Computed values

| Crystal | Symmetry | Theory | Remark | Highest phonon wavenumber at q = 0 (without LO–TO splitting) [cm-1] |
|---|---|---|---|---|
| hexagonal La2CuZnSi2 | P-6m2, no. 187 | SevenNet-l3i5 (machine-learned potential) | without LO-TO splitting | 252 |
| Cs2RhF4Cl2 | I4/mmm | PBEsol | without LO-TO splitting | 573 |
| orthorhombic UPO4Cl | Cmcm, no. 63 | PBEsol | without LO-TO splitting | 1039 |
| CuPtSb | Cmce | MACE-MPA-0 (machine-learned potential) | without LO-TO splitting | 193 |